Calculated properties

With DFT (LDA), we obtain for orthorhombic zinc silicon nitride (P = 10 GPa) an electron effective mass of 0.38 m_e. Calculations on Sc3GaN4 in Cmmm with DFT-PBEsol yield a Debye temperature (elastic) of 777.9 K. With rigid-ion Morse (force field), we obtain for tetragonal Ba2ZrTiO6 (barium zirconium titanium oxide) in P4/mmm (+2% [110] uniaxial strain) an average volume per atom of 14 Å³/atom. Calculations on wurtzite gallium arsenide in P63mc (+1.2% biaxial strain parallel to (0001)) with DFT (LDA) yield a lowest optical phonon frequency at Γ (imaginary shown as negative) of 56.65 1/cm.